| Formula | Symmetry | Case | Method | Remark | Result | experiment |
|---|---|---|---|---|---|---|
| SmPd2Ga2 | I4/mmm | +2% biaxial strain in the (110) plane | DFT-LDA | - | out-of-plane strain ε_⊥ for the (110) orientation -1.527 % | - |
| PbCdH4 | P4/mmm | under an applied pressure of 8 GPa | GGA-PBE | - | (V − V_0)/V_0 -11.54 % | - |
| 4H-SiC | P63mc | +1.5% biaxial strain in the (0001) plane | TASK | - | harmonic average of the effective mass of holes over crystal directions 0.489 mₑ | unstrained SiC (4H, P63mc): hole mass = 1 m_e (density-of-states) |
| NaBiTi2O6 | P4mm | +1.5% biaxial strain in the (001) plane | DFT-LDA | doubtful | harmonic average of the effective mass of holes over crystal directions 1.558 mₑ | - |